YNi5 (space group P6/mmm)
functional: WC
remark: doubtful: the smearing may have much effect on the result
magnetization M: 0.13 μ_B/atom

tetragonal PtCoMn (space group I4mm), using the MnCoNi cell parameters
functional: DFT-PBEsol
magnetization M: 0.00 μ_B/atom

cubic AgTi (space group Pm-3m)
functional: DFT-PBE
magnetization M: 0.53 μ_B/atom

hexagonal YGdN2 (space group P-6m2)
functional: DFT-r2SCAN
magnetization M: 1.75 μ_B/atom

TmFe2In (space group Fm-3m)
functional: r2SCAN+rVV10
magnetization M: 1.75 μ_B/atom

rhombohedral LaNd (space group R-3m), (0001) plane strained biaxially by -1.5%
functional: DFT-PBEsol
magnetization M: 2.01 μ_B/atom

trigonal Gd2O2Se (space group P-3m1)
functional: SCAN
magnetization M: 2.80 μ_B/atom

monoclinic FeBi2AlO6 (space group C2/m)
functional: vdW-DF-cx
magnetization M: 0.23 μ_B/atom

RbCoGe3O8 (space group C2)
functional: DFT-r2SCAN
magnetization M: 0.00 μ_B/atom

FeScO3 (space group R32), on the lattice of FeGaO3
functional: PBEsol+U
magnetization M: 0.00 μ_B/atom

orthorhombic Nb2FeAlBa4O12 (space group Amm2), +1.5% [010] uniaxial strain
functional: vdW-DF-cx
magnetization M: 0.25 μ_B/atom

Li4ScCo3O8 (space group R-3m)
functional: DFT-r2SCAN
magnetization M: 0.00 μ_B/atom

NiAs-type CrSb (space group P63/mmc), spins alternating (0001) planes
functional: DFT-PBE
magnetization M: 0.00 μ_B/atom

monoclinic VTeO3F (space group P2_1/m)
functional: PBE+U
magnetization M: 0.00 μ_B/atom

orthorhombic Ni4FeMn3 (space group Cmmm)
functional: DFT (LDA)
magnetization M: 2.03 μ_B/atom

VSnS2Se2, sheet
functional: DFT (LDA)
magnetization M: 0.09 μ_B/atom

PbMnCl6 (space group Pmma)
functional: DFT-r2SCAN
magnetization M: 0.49 μ_B/atom

trigonal MnLi2O2 (space group P-3m1)
functional: HSE03
magnetization M: 1.00 μ_B/atom

PdPtNi6 (space group P4/mmm)
functional: WC
magnetization M: 0.60 μ_B/atom

cubic PtFe (space group Pm-3m), using the FeNi cell parameters
functional: AM05
magnetization M: 1.42 μ_B/atom
experimental value: unstrained PtFe (L1_0, P4/mmm): saturation moment per atom = 1.7 μB (approximate value, magnetometry)

FeAl3O6 (space group Pc)
functional: DFT-r2SCAN
magnetization M: 0.00 μ_B/atom

orthorhombic Mn4Ta3C7 (space group Cmcm)
functional: DFT-PBE
magnetization M: 0.15 μ_B/atom

tetragonal NiAl (space group P4/mmm), using the AlCu cell parameters
functional: DFT (LDA)
magnetization M: 0.00 μ_B/atom

trigonal VSSe (space group P3m1)
functional: PBE+D3(BJ)
magnetization M: 0.26 μ_B/atom